Simulation summary

We ran DFT-PBEsol on In at the Σ3 (111)[1-10] symmetric tilt grain boundary in bcc Mo (one solute atom per 0.69 nm²) (remark: the same calculation in r2SCAN missed its lab check) and found that its segregation energy from a substitutional site in bulk Mo (negative if bound) (most stable site) is -1.03 eV.
We ran DFT-PBEsol on P at the coincidence interface of Mo(110) with TiN(001) (one solute atom per 0.84 nm², matched at 12:10 surface cells, rotated by 26.2°, TiN strained by -1.9% and -4.1%) (remark: not checked against measurements; an idealized interface, with no sites tried inside the TiN) and found that its segregation energy from a substitutional site in bulk Mo (negative if bound) (most stable site) is -2.87 eV.